DFT results

BiSbS3 (C2), neutral point defect V_S (next to 1 Bi and 1 Sb), 30 atoms per supercell, pure elements as reference
functional: rSCAN
remark: doubtful: it includes the strain energy of another functional's geometry
formation energy: 0.88 eV

(10-10) delta′-NbN surface, film 10.3 angstroms in thickness
functional: rev-vdW-DF2
remark: doubtful: it includes the strain energy of another functional's geometry
surface energy: 2.61 J/m²

(11-20) Pb4SnTe5 surface (R-3m), film 4.5 angstroms in thickness
functional: r²SCAN
electron affinity: 3.55 eV

TaV2C3 (Immm)
functional: PET-MAD-S 1.6 (machine-learned potential)
bulk modulus: 238 GPa

ordered Hf0.5Zr0.5, (11-20)-oriented film, film thickness ~10 Å
functional: GGA-PBEsol
calculated band gap: 0.00 eV

zinc-blende CdSe (F-43m), In substituting for Cd, 1 in 16
functional: HSE
remark: doubtful
calculated widest gap near the Fermi level: 1.113 eV
net spin moment of the cell: 0.999 μB
lab value: undoped CdSe (zincblende, F-43m): band gap = 1.71 eV

bcc Fe (Im-3m), (001) surface, 4.2 Å film
functional: GGA-PBEsol
density of states within about 0.2 eV of the Fermi level: 1.224 states/eV per atom
spin polarisation near the Fermi level: -62.40 %
largest spin moment on one atom: 2.880 μB

BiSbSe2Te (R-3m), sheet, 1 layer
functional: PBE+D3(BJ)
formation energy: -0.17 eV per atom

SnGe2Sb6S3Te9 (Cm)
functional: rVV10
volume: 31.2 Å³ per atom

Cr3Mo (Fm-3m)
functional: MACE-MPA-0 (machine-learned potential)
bulk modulus: 258 GPa

TiTaNb2N4 (P3m1), point defect Sb_Ta, 1 out of 4
functional: r²SCAN
lattice constant a: 2.976 Å
lattice constant c: 11.03 Å
mean distance from the doped site to its 6 nearest neighbours: 2.355 Å
change in volume per atom: 2.037 %

(11-20) YGa2 surface (P6/mmm), film 6.3 angstroms in thickness
functional: r²SCAN
work function: 4.33 eV